Simulation summary

Within r2SCAN ΔSCF on r2SCAN+rVV10 geometries, an N atom (in C8H24N4Ta; bonded to 2 C and Ta, and to Ru of the surface; N-C 1.46 Å, N-Ta 2.32 Å, N-surface Ru 2.15 Å) of reacted Ta(NMe2)5 (split into C8H24N4Ta (on Ru) and C2H6N (on Ru)) on pristine Ru(0001) (adsorption density 0.99 nm⁻²) (remark: not checked against measurements; other products may be lower) is found to have a N 1s binding energy shift relative to the average over inequivalent N atoms bonded to 2 C and Ta in gas-phase Ta(NMe2)5, with the work function of the adsorbate-free surface added of 0.71 eV, an initial-state part of the N 1s shift (relative to N bonded to 2 C and Ta in gaseous Ta(NMe2)5, the mean over its unlike such atoms, after adding the adsorbate-free surface's work function) of 2.91 eV and a final-state (screening) part of the N 1s shift (relative to N bonded to 2 C and Ta in gaseous Ta(NMe2)5, the mean over its unlike such atoms, after adding the adsorbate-free surface's work function) of -2.20 eV. An In atom (neighbours O at 2.10, 2.10, 2.16 and 2.60 Å; nearest metal Zn at 2.91 Å; 2.24 Å from the defect) with the most spin in its sphere at an O vacancy (charge +1; the missing O was bonded to 1 In and 2 Zn; nearest metals Zn at 1.7 Å, In at 2.2 Å, Zn at 2.3 Å, Zn at 3.7 Å and In at 4.0 Å) in low-density amorphous InGaZnO4 (5.24 g/cm³) was studied in LAK on r2SCAN geometries (remark: a learned potential made the glass; this form is never the stable one in HSE06), where its spin-up minus spin-down s-electron count in the atomic PAW sphere equals 0.102 electrons, its p spin population ρp inside the atom's PAW sphere equals 0.083 electrons and its d-orbital spin population in the atom's PAW sphere equals 0.003 electrons. Within r2SCAN+rVV10, the reaction In(CH3)3(g) + H* → In(CH3)2* + CH4(g) (exchange with a surface group; the molecule's C atom bonds to the surface group's H atom, and the rest of the molecule stays on the surface) at a surface Ga atom on hydrogen-covered GaN(0001) (0.75 ML H coverage, 1.05 nm² surface cell) (remark: not checked against measurements; other bonds change too) is found to have an activation barrier relative to the start of the reaction pathway of 2.51 eV and a ΔE‡ measured from the infinitely separated reactants of 0.69 eV. Within ωB97M-V//ωB97X-D3(BJ), the V(O)H2 + H⁺ dissociation channel of the isolated, rearranged V(O)H3⁺ ion (remark: not checked against measurements; unsure, as CCSD(T) disagrees; spin-contaminated; lacks the spin-orbit correction) is found to have a ΔE_diss(0 K) of 8.41 eV. Within r2SCAN+rVV10//rev-vdW-DF2, the reaction C2H5* → C2H4* + H* on Al/Sc-terminated Al3Sc(111) (remark: not checked against measurements) is found to have an energy of reaction with all species adsorbed separately of -0.04 eV. The etch step *Al + *OH + HF(g) → *Al-F + H2O(g) (HF turning OH into H2O) on hydroxylated α-Al2O3(0001), with 15.3 bridging OH per nm² (1.37 nm² cell) was studied in rev-vdW-DF2//r2SCAN+rVV10 (remark: not checked against measurements), where its adsorption energy of the unreacted molecule (negative = exothermic) equals -0.90 eV, its energy change of reaction, separated reactants to products after desorption equals -0.64 eV, its reaction energy from the separated reactants to the separated products, at the best site found equals -0.70 eV, its reaction energy to the adsorbed products, referenced to the separated reactants, excluding desorption equals -1.17 eV and its ΔE_des of the gaseous product equals 0.53 eV. Within r2SCAN+rVV10, the reaction N-[C3H7Cl2Si]* + Hf(NMe2)4 → N-Hf(NMe2)3* + [C3H7Cl2Si]NMe2 (Hf(NMe2)4 = tetrakis(dimethylamido)hafnium) at a full inhibitor layer of trichloro(propyl)silane (bound by Si(nPr)Cl3 + H* → SiC3H7Cl2* + HCl; 2.6 per nm²), less one molecule per cell, on non-crystalline Si3N4 with 4.3 surface NH2 and 4.3 surface NH per square nanometer (A = 1.16 nm² per cell) (remark: not checked against measurements; its edge-sharing tetrahedra may be unusually reactive; one patch of a glass that a learned potential made; the separated products may be too high; the slab has a lower form) is found to have a ΔEr for non-interacting reactants going to non-interacting products of -0.04 eV. Within rev-vdW-DF2, carbon adatom on the (111) surface of molybdenum is found to have a net atoms-in-molecules (AIM) charge of the adsorbate of -1.20 e, a ΔΦ (after minus before adsorption) at one adsorbate per 1.2 nm² of 0.03 eV and a highest unscaled harmonic adsorbate frequency ω_max of 489 cm-1. The fluorine interstitial in diamond cubic silicon (atoms exchanged with reservoirs of the pure elements) was studied in DFT-HSE06 (remark: a lower state may be missing; not checked against measurements), where its formation energy for EF in the middle of the band gap equals -1.67 eV, its ground-state defect charge for EF − EV = Eg/2 equals 1 e, its E_form at the VBM (q = +1) equals -2.24 eV and its E_form at the VBM (q = -1) equals -0.69 eV. Within DFT-r2SCAN, PtAl2 (platinum dialuminide) (Fm-3m, No. 225) (remark: not checked against measurements) is found to have an unbound Schottky defect formation energy per f.u. of 5.93 eV, a formation energy of a well-separated antisite pair of 3.97 eV, a platinum vacancy-interstitial pair formation energy, defects far apart of 2.30 eV and an aluminum vacancy-interstitial pair formation energy, defects far apart of 2.57 eV. Within HISS, interstitial O in amorphous In-Ga-Zn oxide (In:Ga:Zn = 4:1:1) (at a site where it rests at charge 0 as a peroxide ion, with O bonded to In at 2.12 Å, In at 2.29 Å, and O bonded to Ga at 2.07 Å, In at 2.17 Å, In at 2.49 Å) (remark: a learned potential made the glass; not checked against measurements, and a related check on crystals missed; a single hole may be bound too weakly; one site in one model) is found to have an Ec − ε(0/−) of 1.07 eV and an ε(0/−) − Ev of 2.03 eV. a shorted capacitor of wurtzite Al0.67Sc0.33N (0001) on Ti-ended TiN(111) and under Ru(0001) (8 cation planes thick, ordered alloy with zigzag chains of the rarer cation, rock-salt TiN and hcp Ru strained to fit the film, abrupt single-domain model, polarized toward the top interface) was studied in r2SCAN+rVV10 (remark: not checked against measurements; the bottom electrode is strained by up to 5.6%), where its out-of-plane polarization change ΔPz from the layered hexagonal phase to the film-center structure at zero field equals 111.7 μC cm⁻², its electric displacement at the centre of the film equals 114.4 μC cm⁻² and its mid-film strain along the film normal, referenced to bulk with identical in-plane lattice constants equals 0.7 %.